{"compound": "KCd2F5(100) surface", "space_group": "Immm, No. 71", "system": "8.7-Å-thick slab", "method": "SevenNet-0 (machine-learned potential)", "surface energy σ [J/m²]": 0.42}
{"compound": "Na3LiNpO5", "space_group": "Cm", "method": "DFT-PBEsol", "B_0 [GPa]": 61}
{"compound": "ferroelectric orthorhombic hafnium dioxide", "system": "Ca incorporated on the Hf sublattice (CaHf), 1 of 8 replaced", "method": "r2SCAN+rVV10", "total spin moment m_s of the cell [μ_B]": 2, "maximum site-projected spin moment [μ_B]": 0.489}
{"compound": "Fe2CoPd3", "space_group": "P4/mmm, No. 123", "method": "DFT-PBEsol", "electronic DOS in a window of about ±0.2 eV centered on the Fermi energy [states/eV per atom]": 0.853, "spin polarization around the Fermi energy [%]": -67.55, "maximum site-projected spin moment [μ_B]": 2.936}